According to r2SCAN+rVV10, 1T-SnS2 monolayer, free-standing, with adjacent upper-face and lower-face S vacancies at minimum separation and one V atom (at the site with the largest binding energy) (remark: a lower state that displaces an atom of the sheet isn't counted) has an out-of-plane distance from the centre plane of the sheet of 1.20 Å, a net Bader charge of V of 1.17 e and a d_min(V–Sn) of 2.60 Å.
At the r2SCAN+rVV10 level, free-standing monolayer h-BN with a four-atom hole (one N and its three neighbours) whose 6 rim atoms each carry one H, plus one adsorbed Sc atom (at the relaxed adatom position) (remark: this method missed its lab check) shows an out-of-plane distance from the centre plane of the sheet of 2.52 Å.
At the r2SCAN+rVV10 level, one Ta atom on free-standing pristine monolayer 1H-WSe2, at 4% biaxial tension (at the site with the largest binding energy) shows an out-of-plane distance from the centre plane of the sheet of 0.00 Å, a net Bader charge of Ta of 1.42 e, a Hirshfeld atomic spin moment, Ta of 0.16 Bohr magnetons, a total spin magnetic moment of 1 Bohr magnetons, a d_min(Ta–Se) of 2.55 Å and a d_min(Ta–W) of 2.63 Å.